DFT results

| Formula | Space group | System | Method | Remark | Result |
|---|---|---|---|---|---|
| sulvanite-type copper vanadium telluride | P4̄3m, No. 215 | - | OFR2 | - | calculated largest spacing between adjacent energy levels near the Fermi level 0.694 eV; calculated HOMO-LUMO gap 0.694 eV |
| Cd2 Mg2 S3 Se1 | Cmmm, No. 65 | neutral Cd_Mg defect, 32-site supercell, all Δμ = 0 relative to the elemental phases | HSE06 | doubtful: it includes the strain energy of another functional's geometry | E_form 1.75 eV |
| Bi1 In1 Pd2 Ti2 | I4̄2d, No. 122 | (110) surface plane, 8.8 Å thick layer | WC | doubtful: it includes the strain energy of another functional's geometry | surface energy σ 1.58 J/m2 |
| Co7 Cu4 Ni1 | P3m1, No. 156 | - | PBEsol | - | electronic DOS in a window of about ±0.4 eV centered on the Fermi energy 0.852 states/eV per atom; degree of spin polarisation around EF -40.24 %; maximum local spin moment 1.668 Bohr magnetons |
| Fe3AlGe | R-3m | - | MACE-MPA-0 (machine-learned potential) | without LO-TO splitting | highest phonon wavenumber at q = 0 (without LO–TO splitting) 325 cm^-1 |
| Cd1 Hg1 Se3 Zn1 | P3m1, No. 156 | Cu_Zn defect (site 1 of 2), site fraction 1/6 | r2SCAN | - | calculated largest spacing between adjacent energy levels near the Fermi level 0.260 eV; calculated HOMO-LUMO gap 0.000 eV |
| Fe3Al2Si3 | P-1 | Sb substituting for Si (6-fold site), 1 in 12 | r2SCAN | doubtful | substitutional energy 1.90 eV |
| CaThBr6 | Pmma | - | r2SCAN+D3(BJ) | - | unit-cell parameter a 9.089 Å; lattice parameter b 4.204 Å; c-axis length 12.24 Å; density 5.337 g/cc; ⟨dNN⟩ 2.969 Å; average bond length from Th to its 8 closest atoms 2.989 Å |
| Ir1 P1 Te1 | P2₁3, No. 198 | - | PET-OMAD-S (machine-learned potential) | - | cell volume per atom 18.3 Å³/atom |
| Cu2 O3 Si1 | Cmc2₁, No. 36 | (110) surface plane, 14.0 Å thick layer | GAM | - | conduction band minimum below the vacuum level 4.72 eV |
| C1 Hf3 N2 Nb1 | Imm2, No. 44 | (010) surface plane, 4.5 Å thick layer | GAM | - | electronic DOS in a window of about ±0.2 eV centered on the Fermi energy 0.466 states/eV per atom |
| cubic double perovskite Ba₂YMoO₆ | - | (110) surface plane, 11.8 Å thick layer | SevenNet-l3i5 (machine-learned potential) | - | surface energy σ 0.86 J/m2 |
| CaAl2Se4 | Cccm | Zn substituting for Al, 1 in 12 | r2SCAN+D4 | - | substitutional energy 2.17 eV |
| La3In2Ga | P-3m1 | - | PBEsol | without LO-TO splitting | highest phonon wavenumber at q = 0 (without LO–TO splitting) 145 cm^-1 |
| Nb3 Si2 | P4/mbm, No. 127 | - | PBEsol | - | electronic DOS in a window of about ±0.4 eV centered on the Fermi energy 0.590 states/eV per atom |
| CaNbBi2O8 | Cmmm | - | r2SCAN | - | electronic DOS in a window of about ±0.4 eV centered on the Fermi energy 0.155 states/eV per atom |